| Compound | Symmetry | Case | Method | Remark | Result |
|---|---|---|---|---|---|
| SrAg2Zn2 | P4/nmm | (100) surface, 8.9 Å film | optB88-vdW | - | E_vac − EF 3.7 eV |
| Co2Ni | I41/amd | (001) surface, 20.7 Å film | HSE06 | doubtful: it includes the strain energy of another functional's geometry | surface energy σ 1.0 J/m2 |
| L12 ytterbium trialuminide | - | (1 1 1)-oriented surface, 9.7 Å film | HSE06 | doubtful: it includes the strain energy of another functional's geometry | surface energy σ 1.2 J/m2 |
| Co7Ni2Cu | P3m1 | - | MACE-MPA-0 (machine-learned potential) | - | bulk elastic modulus 192 GPa |